Computed values

Ta-Ru-Rh compound Ta2Ru5Rh (Pbam) by r2SCAN → Re(ε) at 633 nm -1.6, Im(ε) at 633 nm 23